First-principles data

compound & symmetry & system & observed & functional & remark & average electron effective mass [m₀] \\
\hline
C18H8B2N4O4 & P-1 & at 3 GPa & - & r2SCAN+D3(BJ) & doubtful: two programs disagree under rVV10 & 2.06 \\
monoclinic Mg$_{2}$Sn$_{2}$P$_{3}$As & C2, monoclinic & - & - & r2SCAN & - & 0.15 \\
tetragonal Al$_{5}$PSb$_{4}$ & I$\bar{4}$, tetragonal & - & - & PBEsol & doubtful & 0.33 \\
triclinic C$_{9}$H$_{6}$FNO$_{3}$Se & P$\bar{1}$, triclinic & in the C$_{9}$H$_{6}$FNO$_{3}$S lattice & - & r2SCAN+D3(BJ)-ATM & doubtful & 3.16 \\
orthorhombic BaLuAuS$_{2}$Te & Cmcm, orthorhombic & - & - & r2SCAN & - & 0.65 \\
tetragonal BeSc$_{2}$SiN$_{4}$ & I$\bar{4}$2m, tetragonal & in the BeAl$_{2}$SiN$_{4}$ lattice & - & LDA & - & 0.43 \\
AgC6F5 & Cmcm & - & - & r2SCAN+D3(BJ) & - & 1.41 \\
monoclinic C$_{10}$H$_{2}$I$_{2}$O$_{2}$S$_{2}$ & P2$_{1}$/c, monoclinic & under an applied pressure of 4.5 GPa & - & MS-PBEl & doubtful & 2.61 \\
triclinic ICl$_{3}$ & P$\bar{1}$, triclinic & - & - & HSE06+D3 & - & 0.71 \\
trigonal MgMnTeO$_{6}$ & P312, trigonal & under an applied pressure of 2 GPa & - & r2SCAN & not the ground state & 1.02 \\
Sr2CdH6 & P-3m1 & on the lattice of Sr2MgH6 & - & PBEsol & - & 0.34 \\
tetragonal Hf$_{2}$GeSiO$_{8}$ & I$\bar{4}$, tetragonal & - & - & r2SCAN & - & 1.40 \\
rhombohedral Rb$_{2}$KCu$_{3}$Sb$_{2}$ & R$\bar{3}$m, rhombohedral & - & - & PBEsol & - & 0.42 \\
K3Mg2F7 & I4/mmm & -3% biaxial strain in the (001) plane & - & PBEsol & - & 0.57 \\
monoclinic AgCNS & C2/c, monoclinic & +3% strain applied along the [100] axis & - & r2SCAN & - & 0.82 \\
SiO2 & P21 & - & SiO2 (amorphous): electron mass 0.5 m_e (film, tunnelling effective mass, thermally grown thin oxide, Fowler-Nordheim tunnelling) & PBEsol & - & 0.55 \\
rhombohedral MgHg$_{2}$Be$_{2}$Te$_{5}$ & R3m, rhombohedral & under an applied pressure of 3 GPa & - & r2SCAN & - & 0.13 \\
orthorhombic Cu$_{2}$ZnSiS$_{2}$Se$_{2}$ & Fmm2, orthorhombic & - & - & r2SCAN & - & 0.19 \\
rhombohedral CsNaTlBi & R3m, rhombohedral & - & - & BEEF-vdW & - & 0.33 \\
Mg6SeS2Te3 & P31m & -0.5% biaxial strain in the (0001) plane & - & TASK & - & 0.30 \\
monoclinic Cu$_{6}$V$_{2}$S$_{4}$TeSe$_{3}$ & Cm, monoclinic & (001) biaxial strain, ε = +1% & - & PBEsol & doubtful & 1.44 \\
cubic NaLaRuH$_{6}$ & F$\bar{4}$3m, cubic & - & - & WC & - & 0.70 \\
monoclinic C$_{2}$Cl$_{3}$N & P2$_{1}$/c, monoclinic & under an applied pressure of 1.5 GPa & - & GAM & - & 1.58 \\
triclinic C$_{4}$H$_{5}$BrClN$_{3}$ & P$\bar{1}$, triclinic & - & - & optB86b-vdW & - & 4.03 \\